DFT results

Calculations on Al_Si in WSiC2 (R3m) (1-in-7 replacement) with PBEsol yield a lattice constant a of 3.121 Å, a c lattice constant of 16.59 Å, a mean dopant–neighbour distance over the 4 closest atoms of 2.023 Å and a change in cell volume per atom of 1.124 %.

Calculations on ordered Ge0.5Si0.5S2 (I-4) with PBEsol yield an average electron effective mass of 0.80 m_0.

Calculations on a (100)-oriented surface of TiMoGeSi3 (C2) (4.1 Å thick layer) with PBEsol yield a mean nearest-neighbour (NN) spacing of 2.521 Å, a film thickness (nucleus to nucleus) of 2.703 Å and a separation of the closest pair of atoms of 2.481 Å.

With PBE, we obtain for the (100) surface of CoCuGe2 (Pmn21) (5.3 Å film) an average DOS within approximately ±0.4 eV of the Fermi level of 0.633 states/eV per atom.

Calculations on the (100) surface of ThOs2Si2 (I4/mmm) (8.4 Å film) with PBEsol yield a calculated energy gap of 0.00 eV.

With PBEsol, we obtain for the (110) surface of theta-Al2O3 (C2/m) (11.3 Å film) an ionization energy of 5.55 eV.

With PBEsol, we obtain for a (010)-oriented surface of AlGaPAs (Pmc2_1) (6.8 Å thick layer) an electron affinity (EA) of 4.04 eV.

Calculations on BeFeCo2 (Fm-3m) with rev-vdW-DF2 yield a largest single-site spin moment (m_max) of 2.393 Bohr magnetons.

With PBEsol, we obtain for a (11-20)-oriented surface of PtCuAl3 (P3m1) (4.2 Å thick layer) a workfunction of 4.73 eV.

Calculations on In_Sn (6-fold site) in tin(IV) nitride (Sn3N4) (I4_1/amd) (1-in-12 replacement) with r2SCAN+D3(BJ) yield a calculated max. energy gap near EF of 0.377 eV and a calculated energy gap between occupied and unoccupied states of 0.000 eV. In the lab, undoped Sn3N4 (γ, spinel, Fd-3m) shows a band gap of 1.6 eV (direct, approximate).

Calculations on a (11-20)-oriented surface of InAlAsBi (R3m) (15.6 Å thick layer) with PBE yield an ionization energy of 4.53 eV.

With SCAN, we obtain for the (010) surface of InAl2As3 (Imm2) (6.2 Å film) a calculated min. direct gap of 0.935 eV.

Calculations on a (110)-oriented surface of Zr2CN (P4/mmm) (9.3 Å thick layer) with AM05 yield a workfunction of 2.80 eV.

With PBEsol, we obtain for V_Sn (q = 0) (next to 4 Au and 2 Cu) in Au5CuSn6 (C2/m) (36-site supercell) a mean outward relaxation of the nearest neighbours around the defect of 0.030 Å and a max. displacement of host atoms of 0.130 Å.

Calculations on Ga2AlAs2Sb (Imm2) with PBE (remark: doubtful: the gap is so narrow that the bands may be inverted) yield an average electron effective mass of 0.02 m_0.

With HSE06, we obtain for Fe substituting for In in ScInN2 (R-3m) (1 in 8) (remark: doubtful) a calculated max. energy gap near EF of 1.738 eV.

With WC, we obtain for a (110)-oriented surface of B2 AgSc (7.2 Å thick layer) an average DOS within approximately ±0.2 eV of the Fermi level of 1.123 states/eV per atom.

Calculations on Cl_O (site 1 of 3) in ordered Mg0.4Zn0.6O (C2/m) (1-in-15 replacement) with SevenNet-0+D3(BJ) (machine-learned potential) yield a ΔE_sub of 3.67 eV.

With PBEsol, we obtain for a (11-20)-oriented surface of NbGeCSi (P3m1) (3.7 Å thick layer) a workfunction of 3.54 eV.

Calculations on Sc_Lu in LuYO3 (P3m1) (1-in-6 replacement) with HSE06 yield a calculated max. energy gap near EF of 5.872 eV and a calculated energy gap between occupied and unoccupied states of 5.872 eV.

With rev-vdW-DF2, we obtain for Hf2S2SeTe (Pm) an average DOS within approximately ±0.4 eV of the Fermi level of 0.165 states/eV per atom.

With revTPSS, we obtain for CsCl-type MnHg an average DOS within approximately ±0.4 eV of the Fermi level of 0.556 states/eV per atom and a largest single-site spin moment (m_max) of 3.941 Bohr magnetons. When it is measured, the ordered moment is 3.7 μB (powder, for Mn, neutron diffraction).

Calculations on As substituting for C (site 6 of 6) in TiSiC2 (P3m1) (1 in 18) with PBEsol yield a ΔE_sub of 1.02 eV.

With PBEsol, we obtain for a (100)-oriented surface of B11 ZrAg (P4/nmm) (8.6 Å thick layer) a workfunction of 3.53 eV.

With PBE, we obtain for a (110)-oriented surface of SnTiO4 (I4_1md) (4.7 Å thick layer) an ionization energy of 8.00 eV.

Calculations on Ti3GeN4O2 (P1) with AM05 yield an average electron effective mass of 2.25 m_0.

With r²SCAN, we obtain for a (001)-oriented surface of HfMo2Si6 (C222) (19.5 Å thick layer) an average DOS within approximately ±0.2 eV of the Fermi level of 0.332 states/eV per atom.

Calculations on SnSi4C3Ge2 (R3m) with SevenNet-0 (machine-learned potential) yield a min. optical phonon freq. at Γ (imag. as negative) of 49.79 cm⁻¹.

With r²SCAN, we obtain for TaNb3P3N (Pm) a D_calc of 8.009 g/cc, a mean nearest-neighbour (NN) spacing of 2.415 Å, a lattice constant a of 5.627 Å, a b-axis lattice constant of 3.242 Å, a c lattice constant of 6.440 Å and a β angle of the conventional unit cell of 90.11 °.

Calculations on a (0001)-oriented surface of Mo3TlSe3 (P6_3/m) (11.2 Å thick layer) with WC (remark: doubtful: it includes the strain energy of another functional's geometry) yield a specific surface energy of 1.10 J/m2.

With PBE, we obtain for a thin film exposing the (110) face of tantalum monocarbide (TaC) (thickness ~9 Å, Nb replacing the outermost Ta atoms) an average DOS within approximately ±0.2 eV of the Fermi level of 0.358 states/eV per atom.

Calculations on Ba_K in KO3Cl phase II (1-in-7 replacement) with revPBE (remark: doubtful: it includes the strain energy of another functional's geometry) yield a ΔE_sub of 1.00 eV.